Simulation summary

When CuInC2O6 (space group R-3) (+1.5% biaxial strain in the (0001) plane) is calculated with SevenNet-l3i5 (machine-learned potential), the energy relative to the unstrained cell is 2.930 meV/atom and the mean in-plane stress, positive in tension is 2.885 GPa. When tetragonal Pb2SnS3 (space group I4/mmm, no. 139) (-1.5% uniaxial strain along [001]) is calculated with SCAN, the energy relative to the unstrained cell is 2.795 meV/atom and the uniaxial stress, positive in tension is -2.326 GPa. When orthorhombic Si2GeO6 (space group C222, no. 21) (+1.6% biaxial strain in the (001) plane, other dimensions held) is calculated with PBEsol, the energy relative to the unstrained cell is 5.095 meV/atom and the mean in-plane stress, positive in tension is 3.822 GPa. We ran SevenNet-0 (machine-learned potential) on monoclinic SnZrGe4Si2O16 (space group Cm, no. 8) (-1.6% uniaxial strain along [001]) and found that its energy relative to the unstrained cell is 2.180 meV/atom and its uniaxial stress, positive in tension is -4.321 GPa. When monoclinic AlGaInP3 (space group Cm, no. 8) (-1.6% biaxial strain in the (100) plane) is calculated with GFN1-xTB (tight binding), the energy relative to the unstrained cell is 5.075 meV/atom and the mean in-plane stress, positive in tension is -2.217 GPa. When monoclinic SnInAg7Au (space group Pm, no. 6) (+1.6% uniaxial strain along [001]) is calculated with SevenNet-0 (machine-learned potential), the energy relative to the unstrained cell is 0.722 meV/atom and the uniaxial stress, positive in tension is 0.701 GPa. When orthorhombic WGeO4 (space group Pnna, no. 52) (+1% biaxial strain in the (010) plane) is calculated with r2SCAN, the energy relative to the unstrained cell is 1.223 meV/atom and the mean in-plane stress, positive in tension is 1.774 GPa. We ran MACE-MPA-0 (machine-learned potential) on cubic SnAgCu2 (space group Fm-3m, no. 225) (+3% shear strain between [110] and [001]) and found that its energy relative to the unstrained cell is 2.154 meV/atom and its shear stress is 1.432 GPa. We ran rigid-ion Morse (force field) on MgZnO2 (space group P3m1) (+1% biaxial strain in the (0001) plane) and found that its energy relative to the unstrained cell is 1.000 meV/atom and its mean in-plane stress, positive in tension is 1.317 GPa. We ran PBEsol on Nb3Sb (space group Pm-3n) (+1.6% biaxial strain in the (001) plane, other dimensions held) and found that its energy relative to the unstrained cell is 11.23 meV/atom and its mean in-plane stress, positive in tension is 6.579 GPa. We ran MACE-MPA-0 (machine-learned potential) on VRuNb2O8 (space group Immm) (-1% biaxial strain in the (001) plane) and found that its energy relative to the unstrained cell is 3.526 meV/atom and its mean in-plane stress, positive in tension is -4.988 GPa. We ran PET-OMat-S (machine-learned potential) on orthorhombic GdScO3 (gadolinium scandate) (space group Pnma, no. 62) (-1.5% uniaxial strain along [100]) and found that its energy relative to the unstrained cell is 2.092 meV/atom and its uniaxial stress, positive in tension is -3.465 GPa. When Zn4S3O (space group P3m1) (-2% biaxial strain in the (0001) plane) is calculated with MACE-MPA-0 (machine-learned potential), the energy relative to the unstrained cell is 6.872 meV/atom and the mean in-plane stress, positive in tension is -3.125 GPa. When rhombohedral AlInO3 (space group R3c, no. 161) (+1.5% biaxial strain in the (0001) plane) is calculated with SevenNet-l3i5 (machine-learned potential), the energy relative to the unstrained cell is 6.281 meV/atom and the mean in-plane stress, positive in tension is 6.203 GPa. When trigonal Mg2YbSb2 (space group P-3m1, no. 164) (+1.5% biaxial strain in the (0001) plane, other dimensions held) is calculated with PET-OMat-S (machine-learned potential) (remark: doubtful: it relaxed to a cell whose proportions differ from the given one's by over 8%), the energy relative to the unstrained cell is 4.505 meV/atom and the mean in-plane stress, positive in tension is 1.730 GPa. We ran Stillinger-Weber (force field) on monoclinic HgCd5S3Se3 (space group Cm, no. 8) (+3% biaxial strain in the (001) plane) and found that its energy relative to the unstrained cell is 15.38 meV/atom and its mean in-plane stress, positive in tension is 3.016 GPa. When cubic Pd (palladium) (space group Fm-3m, no. 225) (-3% biaxial strain in the (110) plane, other dimensions held) is calculated with MEAM (force field), the energy relative to the unstrained cell is 40.39 meV/atom and the mean in-plane stress, positive in tension is -16.08 GPa. We ran PET-OMat-S (machine-learned potential) on a 2D sheet of GaIn5Te2Se4 (+1.5% biaxial strain in its plane) and found that its energy relative to the unstrained cell is 3.071 meV/atom and its mean in-plane stress, positive in tension is 0.857 N/m. We ran revPBE+D3 on tetragonal Zn2SSe (space group P-4m2, no. 115) (+2.4% biaxial strain in the (110) plane, other dimensions held) and found that its energy relative to the unstrained cell is 12.43 meV/atom and its mean in-plane stress, positive in tension is 3.691 GPa. When ZrPtS4 (space group P2/m) (-1.5% uniaxial strain along [010]) is calculated with vdW-DF-C09 (remark: doubtful: it includes the strain energy of another functional's geometry), the energy relative to the unstrained cell is 1.809 meV/atom. When monoclinic NiPS3 (nickel phosphorus trisulfide) (space group C2/m, no. 12) (+1% biaxial strain in the (001) plane) is calculated with PET-OMat-S+D3(BJ) (machine-learned potential), the energy relative to the unstrained cell is 1.742 meV/atom and the mean in-plane stress, positive in tension is 1.562 GPa. We ran PBE on orthorhombic MoWO6 (space group Pmm2, no. 25) (+1.2% biaxial strain in the (001) plane) (remark: doubtful) and found that its energy relative to the unstrained cell is 5.077 meV/atom. We ran PET-OMAD-S (machine-learned potential) on rutile TiO2 (space group P42/mnm) (+1% uniaxial strain along [001]) and found that its energy relative to the unstrained cell is 1.107 meV/atom and its uniaxial stress, positive in tension is 3.509 GPa. When trigonal Sn2GeSe3 (space group P-3m1, no. 164) (-2.25% biaxial strain in the (0001) plane, other dimensions held) is calculated with PBE, the energy relative to the unstrained cell is 10.41 meV/atom and the mean in-plane stress, positive in tension is -2.898 GPa. When orthorhombic Sn2SeTe (space group Amm2, no. 38) (+1.5% biaxial strain in the (001) plane) is calculated with PBE+rVV10L, the energy relative to the unstrained cell is 4.696 meV/atom and the mean in-plane stress, positive in tension is 1.675 GPa. We ran PET-OMAD-S (machine-learned potential) on tetragonal SnCsClIBr (space group P4/mmm, no. 123) (-1.2% uniaxial strain along [100]) and found that its energy relative to the unstrained cell is 0.863 meV/atom and its uniaxial stress, positive in tension is -0.600 GPa. We ran PET-OMAD-S (machine-learned potential) on hexagonal Sn3V10Si3 (space group P-62m, no. 189) (-1.2% biaxial strain in the (10-10) plane) and found that its energy relative to the unstrained cell is 3.510 meV/atom and its mean in-plane stress, positive in tension is -3.295 GPa. When orthorhombic ZrTiO4 (zirconium titanate) (space group P21212, no. 18) (-1% biaxial strain in the (010) plane) is calculated with rigid-ion Morse (force field), the energy relative to the unstrained cell is 3.125 meV/atom and the mean in-plane stress, positive in tension is -4.406 GPa. When rhombohedral BiSbSe2Te (space group R3m, no. 160) (+1.5% biaxial strain in the (0001) plane) is calculated with revPBE+D3, the energy relative to the unstrained cell is 3.014 meV/atom and the mean in-plane stress, positive in tension is 1.115 GPa. We ran PET-OMAD-S (machine-learned potential) on tetragonal TiZnCdSe4 (space group I-4, no. 82) (-1.5% biaxial strain in the (001) plane) and found that its energy relative to the unstrained cell is 1.997 meV/atom and its mean in-plane stress, positive in tension is -0.859 GPa. When rhombohedral Cd2AsCl (space group R3m, no. 160) (+2.4% biaxial strain in the (0001) plane) is calculated with PBEsol, the energy relative to the unstrained cell is 8.246 meV/atom and the mean in-plane stress, positive in tension is 1.966 GPa. We ran PET-OMAD-S (machine-learned potential) on orthorhombic Ta2O5 (tantalum pentoxide) (space group Cmmm, no. 65) (-2% uniaxial strain along [010]) and found that its energy relative to the unstrained cell is 4.378 meV/atom and its uniaxial stress, positive in tension is -5.151 GPa.